Formula & Case & Theory & Remark & Result \\
\hline
tetragonal (P42/nmc) Hf0.5Zr0.5O2 with Mg on 6.25% of the cation sites and compensating vacancies on 3.12% of the O sites & clamped to the polar phase's (001) plane at 0% biaxial strain, in its own lowest orientation, one quasi-random Hf15Zr15Mg2O62 cell & r2SCAN meta-GGA & not checked against measurements; the tetragonal cell is distorted, and is tetragonal only on average & orientationally averaged ε$_{∞}$ 4.74 \\
Ge:ZrO$_{2}$, tetragonal P42/nmc, 12.5% cation-site substitution, dopants ordered into adjacent cation planes in turn perpendicular to the polar-phase c axis & unstrained Zr$_{28}$Ge$_{4}$O$_{64}$ supercell & DFT (PBEsol) & the same calculation in r2SCAN+rVV10 missed its lab check & energy relative to the antipolar Pbca phase -106.5 meV per formula unit \\